{"formula": "underdense amorphous InGaZnO4 of density 5.24 g/cm³", "case": "O atom (bonded to 2 In and 1 Zn at 1.93 to 2.15 Å), defect-free quenched configuration #3", "xc": "LAK on r²SCAN geometries", "remark": "such values missed their lab check; a learned potential made the glass", "¹⁷O NMR quadrupolar coupling parameter C_Q [MHz]": 4.24}